Calculated properties

EuIr2P2 (P3221) was studied in r2SCAN and PBEsol+U, where its elastic constant C11 equals 204 GPa, its elastic constant C12 equals 126 GPa, its elastic constant C13 equals 107 GPa, its elastic constant C33 equals 265 GPa, its elastic constant C44 equals 69.3 GPa and its elastic constant C14 equals 10.0 GPa.